Simulation summary

β-As2Te3 (R-3m) was studied in r2SCAN+rVV10, where its net spin moment equals 0.00 Bohr magnetons per atom.
MgCu3H (Pm-3m) was studied in r²SCAN, where its degree of current spin polarization (negative when minority-spin dominated) equals 0.00 %, its smallest principal plasma frequency equals 7.88 eV, its maximum plasma frequency over all directions equals 7.88 eV, its product of bulk resistivity and electron mean free path equals 8.8 10⁻¹⁶ Ω m², its ρλ along the best axis equals 8.8 10⁻¹⁶ Ω m² and its product of bulk resistivity and mean free path along the least favourable axis equals 8.8 10⁻¹⁶ Ω m².
Within r²SCAN, MgCo2O4 (P4122) (remark: without scattering by spins) is found to have a κL along a at 300 K (BTE, r2SCAN) of 30.45 W m-1 K-1, a BTE-calculated b-direction phonon thermal conductivity κph at 300 K in r2SCAN of 30.45 W m-1 K-1, a lattice thermal conductivity κL in the c direction at 300 K from the phonon BTE with the r2SCAN functional of 32.07 W m-1 K-1, an average LTC at 300 K excluding isotope scattering, from r2SCAN Boltzmann transport calculations of 31.20 W m-1 K-1 and a largest eigenvalue of κ_lat (r2SCAN, phonon BTE, T = 300 K) of 32.07 W m-1 K-1.
Within r2SCAN+rVV10, W5Mo (Cmmm) is found to have a ΔHf of 0.01 eV per atom.
Within r²SCAN, HfSnO4 (Cmmm) (temperature: 300) is found to have a lattice thermal conductivity κL in the c direction at 300 K from the phonon BTE with the r2SCAN functional of 46.45 W m-1 K-1.
Within r²SCAN, Al3B8 (P6/mmm) is found to have a volume of 8.9 Å³/atom.
RuBe2 (P-62m) was studied in r²SCAN, where its ΔHf equals -0.43 eV per atom.
Within r²SCAN, Li2MgZnTi12N16 (P4/mmm) is found to have a shear modulus of elasticity of 203 GPa and a tensile modulus of 487 GPa.
KCaWReO8 (P2/c) (temperature: 300) was studied in Boltzmann equation in PET-MAD, on a structure that the potential relaxed and DFT didn't, where its average lattice thermal conductivity at 300 K from the Boltzmann transport equation with a machine-learned potential equals 1.07 W m-1 K-1, its maximum directional lattice thermal conductivity κ_lat at T = 300 K (BTE with MLIP force constants) equals 1.43 W m-1 K-1, its smallest eigenvalue of κ_lat (ML potential, phonon BTE, T = 300 K) equals 0.66 W m-1 K-1, its lattice thermal conductivity anisotropy ratio κ_max/κ_min at 300 K (BTE, machine-learned potential) equals 2.17, its average lattice thermal conductivity without isotope scattering at 300 K from the Boltzmann transport equation with a machine-learned interatomic potential equals 1.07 W m-1 K-1 and its mean ratio of phonon linewidth to phonon frequency at 300 K from the Boltzmann equation with MLIP force constants equals 5.19 %.
Within r²SCAN, BePtS2 (P42/mmc) is found to have a ΔHf of -0.84 eV per atom.
Within r²SCAN, GaGe2Si4As (C2/m) is found to have a crystallographic density Dx of 3.89 g cm⁻³, an energy relative to the most stable decomposition products of 94 meV atom⁻¹ and a cohesive energy of 4.04 eV per atom.
HgBe2Te3 (Cc) was studied in HSEsol, where its volume equals 25.3 Å³/atom.
ZrTi4N4 (I4/m) was studied in r²SCAN, where its volume equals 11.1 Å³/atom.
Within r2SCAN+U, ZnNi2O4 (I41/a) is found to have a net spin moment of 0.29 Bohr magnetons per atom.
Fe2Ir3Sn (Cmmm) (double counting: fixed, kelvin: 600) was studied in r2SCAN+DMFT at 600 K with a fixed double counting, where its magnetic-ion contribution to the states at the poorer edge of the DMFT gap (0 if there is no gap or a wide band sets it) equals 0.00 %.
Cu2Mg2Hg3CdGa2Te10 (C2) (temperature: 300) was studied in r²SCAN, where its largest eigenvalue of κ_lat (r2SCAN, phonon BTE, T = 300 K) equals 1.00 W m-1 K-1, its average LTC at 300 K excluding isotope scattering, from r2SCAN Boltzmann transport calculations equals 0.84 W m-1 K-1, its four-phonon scattering rate of heat-carrying phonons normalized to their total rate at 300 K (Boltzmann equation, r2SCAN functional) equals 30.9 %, its phonon mean-free-path at a normalised accumulated thermal conductivity of 0.5 at 300 K (Peierls–Boltzmann equation, r²SCAN) equals 9.9 nm, its κL along a at 300 K (BTE, r2SCAN) equals 0.98 W m-1 K-1 and its BTE-calculated b-direction phonon thermal conductivity κph at 300 K in r2SCAN equals 0.51 W m-1 K-1.
ZrTiN2 (R-3m) was studied in r²SCAN, where its crystallographic density Dx equals 6.43 g cm⁻³, its energy relative to the most stable decomposition products equals 60 meV atom⁻¹, its cohesive energy equals 6.87 eV per atom and its electronic DOS g(EF) equals 0.39 per eV per atom.
Within r2SCAN+rVV10, In3Sn2Mo2S4 (R-3m) is found to have a crystallographic density Dx of 6.25 g cm⁻³, an energy relative to the most stable decomposition products of 37 meV atom⁻¹, a cohesive energy of 4.07 eV per atom and an electronic DOS g(EF) of 0.27 per eV per atom.
Within HSE, BaCdTe2 (C2/c) is found to have a calculated electronic band gap of 2.33 eV.
Within HSE, Cd2InTaN4 (I-4) is found to have a calculated electronic band gap of 1.96 eV.
FeCo2Ni3Pt3 (Imm2) was studied in r²SCAN, where its ΔHf equals -0.15 eV per atom.
Within r2SCAN+rVV10, Ag2CdSnSe3S (Cm) is found to have a crystallographic density Dx of 5.58 g cm⁻³, an energy relative to the most stable decomposition products of 18 meV atom⁻¹ and a cohesive energy of 3.18 eV per atom.
Within r²SCAN, SrMg(TeO3)2 (Pnma) is found to have a Debye sound velocity of 2.16 km s⁻¹, a maximum speed of sound in any direction of 5.45 km s⁻¹, a lowest elastic wave velocity along any direction of 1.41 km s⁻¹, a polycrystalline acoustic impedance of 16.2 MRayl and a Cahill's glass limit of the phonon thermal conductivity at 300 K of 0.61 W m-1 K-1.
MnFe2O5 (Cmcm) was studied in PBEsol+DMFT at 600 K with no U on the anions, paramagnetic, at long wavelengths, where its static electronic refractive index (DFT+DMFT) equals 2.48.